Calculated properties

1. α-dimagnesium tricarbide, H_i: r2SCAN with HSE06 band edges transition level above valence band (+1/0) 1.44 eV, transition level below conduction band (+1/0) 0.99 eV
2. ZrSiO4 (zirconium(IV) silicate) in No. 141, F_O-Y_Zr associate: HSE06 (remark: the host may rearrange around F_O–Y_Zr(-2); the host may rearrange around F_O(-1)) binding energy (positive if they attract) (F_O(-1) + Y_Zr(-1) → F_O–Y_Zr(-2)) -0.13 eV
3. K2PdAs2 in No. 63, (100) surface plane, As termination above K2Pd, from the bulk band edges: HSE06 ionization energy 3.56 eV
4. CuAl2-type iron distannide, (100) surface plane, Sn termination above Fe: r2SCAN moment within spheres of topmost atoms (Fe) 2.49 μB